Q: What does r2SCAN give for a nanosheet of ordered InSe0.75S0.25?
A: The calculated largest gap near EF is 1.998 eV and the calculated HOMO-LUMO energy gap ΔEHL is 1.998 eV.

Q: What does PBEsol give for a (010) slab of monoclinic Pb5CdSe6 (space group No. 12) (film thickness 6.4 Å) (remark: doubtful)?
A: The electron work function is 4.45 eV.

Q: What does r2SCAN give for a neutral vacant vanadium site (site 3 of 5) in orthorhombic V12RuGe3 (space group No. 47) (32-atom supercell, referenced to the pure elements)?
A: The formation energy is 2.48 eV.

Q: What does PBEsol give for orthorhombic ordered Zn0.2Cd0.8S0.6Se0.4 (space group No. 71)?
A: The volume per atom is 19.9 Å3/atom.

Q: What does PBEsol give for tetragonal Co2PtRh12 (space group No. 87)?
A: The DOS near EF (about ±0.4 eV) is 1.399 states/eV per atom, the spin polarization ratio near the Fermi energy is -0.24 %, the Γ-point frequency of the computational cell's topmost phonon branch is 246.9 1/cm, the maximum site-projected spin moment is 1.670 μB and the alloy formation enthalpy from the I4/m parent compounds PtRh4 and CoRh4 is 0.649 meV/atom.

Task: estimate the LDA result for a (10-10) slab of hexagonal Y3PtZn3Si2 (space group No. 189) (film thickness 11.7 Å).
Answer: electron work function 3.26 eV

Q: What does r2SCAN give for tetragonal BaPb3Ca4Te8 (space group No. 139)?
A: The calculated E_gap is 1.57 eV.

Q: What does r2SCAN give for a neutral vacant gallium site (next to 4 Ga, 6 Ti and 2 V) in orthorhombic Ti5VGa6 (space group No. 71) (simulation box of 36 atoms)?
A: The DOS near EF (about ±0.4 eV) is 0.661 states/eV per atom.

Q: What does r2SCAN give for monoclinic ordered Ga0.6Al0.4As (space group No. 8)?
A: The lattice parameter a is 6.944 Å, the b is 20.05 Å and the unit cell dimension c is 4.010 Å.

Task: estimate the optB86b-vdW result for a lead substitutional on antimony in rhombohedral Mg8LaSb6 (space group No. 148) (substituted fraction x = 1/12) (remark: doubtful).
Answer: DOS near EF (about ±0.4 eV) 0.185 states/eV per atom

Task: estimate the mBEEF result for a copper substitutional on platinum in hexagonal ZrPtSi (space group No. 186) (substituted fraction x = 1/12) (remark: doubtful: it includes the strain energy of another functional's geometry).
Answer: substitutional energy 1.94 eV

Q: What does vdW-DF3-opt1 give for a (0001) slab of trigonal Cu3In2 (space group No. 164) (film thickness 10.8 Å) (remark: doubtful)?
A: The DOS near EF (about ±0.2 eV) is 0.454 states/eV per atom.

Q: What does r2SCAN+rVV10 give for a (110) slab of tetragonal NbPd2 (space group No. 139) (film thickness 7.1 Å)?
A: The electron work function is 4.71 eV.

Q: What does r2SCAN-L give for a (110) slab of tetragonal RuNi4Ga5 (space group No. 123) (film thickness 4.2 Å) (remark: doubtful: it includes the strain energy of another functional's geometry)?
A: The surface energy σ is 1.21 J m-2.

Task: estimate the PBEsol result for monoclinic PbSn5Te6 (space group No. 12).
Answer: volume per atom 31.4 Å3/atom

Task: estimate the r2SCAN result for a neutral vacant gallium site in rhombohedral Sc4AgZnGa2 (space group No. 166) (simulation box of 32 atoms).
Answer: average outward displacement of the defect's nearest neighbors -0.067 Å and maximum host-atom displacement Δr_max 0.114 Å

Task: estimate the r2SCAN result for a neutral I vacancy (site 3 of 3) in Rb4KI5 (space group Immm) (30-atom cell).
Answer: total spin moment per cell 1 μB and maximum site-projected spin moment 0.026 μB

Q: What does rev-vdW-DF2 give for tetragonal Ca3LaPd4 (space group No. 123)?
A: The DOS near EF (about ±0.4 eV) is 0.387 states/eV per atom.

Q: What does r2SCAN give for the (10-10) surface of Rb2NaAs (space group P63/mmc) (9.3 Å film)?
A: The ionization potential (IP) is 2.16 eV.

Q: What does r2SCAN give for a neutral vacant aluminum site (site 1 of 4) in tetragonal Al3P2As (space group No. 115) (simulation box of 48 atoms) (remark: doubtful)?
A: The total spin moment per cell is 0.111 μB and the maximum site-projected spin moment is 0.016 μB.

Task: estimate the HSE06 result for an oxygen substitutional on fluorine (next to 1 Zn) in tetragonal Fr2ZnF4 (space group No. 139) (substituted fraction x = 1/20) (remark: doubtful).
Answer: calculated largest gap near EF 2.907 eV

Q: What does r2SCAN give for orthorhombic Ti6CoNi2Pd3 (space group No. 65)?
A: The theoretical density is 7.626 g/cc, the mean nearest-neighbour distance is 2.618 Å, the lattice parameter a is 3.971 Å, the b is 11.94 Å, the unit cell dimension c is 7.192 Å and the mean bond length at the Co site for 12-fold coordination is 2.663 Å.

Task: estimate the HSE06 result for hexagonal La5ZnPb3 (space group No. 193).
Answer: formation enthalpy -0.69 eV per atom

Task: estimate the HSE06 result for a zinc substitutional on germanium in trigonal Zr3PdAl3Ge2 (space group No. 157) (substituted fraction x = 1/6) (remark: doubtful: it includes the strain energy of another functional's geometry).
Answer: substitutional energy 0.51 eV